Within SevenNet-0+D3(BJ) (machine-learned potential), Hf$_{2}$S$_{7}$Se$_{3}$Zr$_{3}$ [Cm, #8] is found to have a V/N of 22 A^3/atom. Within PBEsol, LaNiGe2 [Cmcm] is found to have a V/N of 19 A^3/atom. Ca$_{3}$CuIn$_{3}$Si$_{2}$ [P-62m, #189] was studied in PBEsol, where its V/N equals 22 A^3/atom. Within r2SCAN, GeSi$_{5}$ [Pmn2$_{1}$, #31] is found to have a V/N of 21 A^3/atom.